Calculated properties

[GGA-PBEsol] orthorhombic Ti5Re3 (Pmm2, No. 25): energy of formation = -0.23 eV per atom
[BEEF-vdW] tetragonal MgPt5Pd2 (I4/mmm, No. 139) (remark: doubtful: it includes the strain energy of another functional's geometry): energy of formation = -0.30 eV per atom
[LDA] Cu3Au-type VIr3 (remark: doubtful: it includes the strain energy of another functional's geometry): energy of formation = -0.49 eV per atom
[r²SCAN] tetragonal MnAu2Ag (I-4m2, No. 119): energy of formation = -0.19 eV per atom